Calculated properties

[r2SCAN+rVV10] tetragonal Cs2SiCl5F [I4mm] (remark: doubtful: it includes the strain energy of another functional's geometry): energy of mixing ΔE_mix (reference states: Cs2SiF6 and Cs2SiCl6, both in space group Fm-3m) = 10.24 meV/atom